Compound; Space group; Theory; Remark; Formation energy from the elements [eV per atom]; experiment
HfNi4Hg; F-43m; LDA; -; -0.48; -
Zn3Ge; Immm; PET-MAD-S 1.6 (machine-learned potential); -; 0.16; -
HfP2O6F2; P-3m1; r2SCAN+D3(BJ); -; -3.06; -
LiNiGa6; P4/mmm; r²SCAN; -; -0.21; -
Mn6Zn7; R-3m; HSE06; not the ground state; -0.01; -
perovskite strontium molybdenum trioxide; Pm-3m; RPA@r2SCAN; -; -2.55; formation enthalpy -306 kcal/mol (298 K)
In3HfRh8; P3m1; HSE06; -; -0.38; -
NbW3S4Se4; Imm2; PET-OMat-S (machine-learned potential); doubtful: it includes the strain energy of another functional's geometry; -0.74; -
Ta2NbC3; Cmmm; AM05; doubtful: it includes the strain energy of another functional's geometry; -0.69; -
Al6MoO12; R-3; LDA; doubtful: it includes the strain energy of another functional's geometry; -3.06; -
trimagnesium diarsenide; C2/m; PBEsol; -; -0.59; Mg3As2 (phase not stated): formation enthalpy -440 kJ/mol, or -0.91 eV/atom (298 K, Knudsen effusion mass spectrometry)
Cs2TiF2Br4; C2/m; PBEsol; -; -2.22; -